| Compound | Space group | System | Method | Result |
|---|---|---|---|---|
| rhombohedral PbSnS2 | R-3m, #166 | +0.5% (11-20) biaxial strain | PET-OMat-S (machine-learned potential) | volume per atom 26.2 Å³/atom |
| monoclinic VReS2Te2 | Pm, #6 | - | PBEsol | density of states N(E) averaged over approximately EF ± 0.4 eV 0.493 states/eV per atom |
| hexagonal Sc2LuAlO6 | P-6m2, #187 | P = 16 GPa | r2SCAN | reciprocal of the direction-averaged inverse hole effective mass 1.899 m₀ |
| cubic MnCrGa2 | Fm-3m, #225 | - | LDA | theoretical density 8.287 g/cm^3; mean distance to the closest neighbouring atom 2.522 angstrom; cell length a 5.823 angstrom; mean distance d_avg of the 8 nearest atoms from the Cr site 2.522 angstrom |